DFT results

Formula & Symmetry & Case & Method & Remark & Top optical phonon [cm-1] \\
\hline
orthorhombic Ta4IrZn3 & No. 47 & - & hybrid DFT (HSE06) & without LO-TO splitting & 227 \\
monoclinic Na2ScTiS4 & No. 10 & - & SevenNet-0 (machine-learned potential) & without LO-TO splitting & 292 \\
tetragonal Ba2SH2 & No. 139 & - & PET-MAD-S 1.6 (machine-learned potential) & without LO-TO splitting & 902 \\
FeNi3Ag & Cmcm & - & DFT (PBEsol) & without LO-TO splitting & 272 \\
tetragonal LuPtSi & No. 109 & - & MACE-MPA-0 (machine-learned potential) & without LO-TO splitting & 359 \\
orthorhombic ordered CdSe0.125Te0.875 & No. 25 & - & Stillinger-Weber (force field) & without LO-TO splitting & 230 \\
CsLiIn4Bi2 & P3m1 & - & MACE-MPA-0 (machine-learned potential) & without LO-TO splitting & 208 \\
tetragonal W5Rh & No. 123 & - & SevenNet-0 (machine-learned potential) & without LO-TO splitting & 168 \\
tetragonal AgBGeO4 & No. 82 & - & MACE-MPA-0+D3(BJ) (machine-learned potential) & without LO-TO splitting & 912 \\
Y3Hg4Al2 & C2/m & - & PET-OMat-S (machine-learned potential) & without LO-TO splitting & 269 \\
C5H5Br5 & P21/c & at 4 GPa & r²SCAN+D3(BJ) & without LO-TO splitting & 3168 \\
rhombohedral Hg2Zn5S4Se3 & No. 160 & - & Stillinger-Weber (force field) & without LO-TO splitting & 451 \\
tetragonal Co2WAl3 & No. 115 & - & DFT (PBEsol) & without LO-TO splitting & 353 \\
tetragonal Ag4Ge & No. 125 & - & PET-OMAD-S (machine-learned potential) & without LO-TO splitting & 198 \\
α-magnesium pyrovanadate & No. 14 & -3% uniaxial strain along [010] & hybrid DFT (HSE06) & without LO-TO splitting & 1045 \\
trigonal Mg5ZnSe5Te & No. 143 & - & PET-OMat-S (machine-learned potential) & without LO-TO splitting & 291 \\
monoclinic Ni6AgCu & No. 12 & - & EAM (force field) & without LO-TO splitting & 282 \\
TiTe2 & - & sheet & DFT (r2SCAN) & without LO-TO splitting & 271 \\
hexagonal FeNi5 & No. 189 & - & DFT (PBEsol) & without LO-TO splitting & 309 \\
cubic In2Ge & No. 225 & - & DFT (r2SCAN) & without LO-TO splitting & 117 \\
hexagonal Ni3AgInBi & No. 187 & - & DFT (PBEsol) & without LO-TO splitting & 203 \\
trigonal Pt2PdMn3 & No. 156 & - & DFT (PBEsol) & not the ground state; without LO-TO splitting & 295 \\
orthorhombic Y2ZnIn & No. 44 & - & PET-MAD-S 1.6 (machine-learned potential) & without LO-TO splitting & 183 \\
orthorhombic V3Pb & No. 63 & - & PET-OMAD-S (machine-learned potential) & without LO-TO splitting & 342 \\
AgCuCd4 & C2/m & - & PET-OMat-S (machine-learned potential) & without LO-TO splitting & 155 \\
tetragonal YbScRh2Te2 & No. 115 & - & PET-OMat-S (machine-learned potential) & without LO-TO splitting & 227 \\
MgMo5S8 & F-43m & - & GFN1-xTB (tight binding) & without LO-TO splitting & 477 \\
tetragonal Lu3PtAu2 & No. 123 & - & MACE-MPA-0 (machine-learned potential) & without LO-TO splitting & 96 \\
cubic RbVN2 & No. 227 & - & HSE03 & without LO-TO splitting & 1109 \\
Mn2MoN & R-3m & - & PET-OMat-S (machine-learned potential) & not the ground state; without LO-TO splitting & 516 \\
PtCuAl2 & Cmme & - & DFT (PBEsol) & without LO-TO splitting & 407 \\
tetragonal Y2W & No. 139 & at 4 GPa & SevenNet-0 (machine-learned potential) & without LO-TO splitting & 179 \\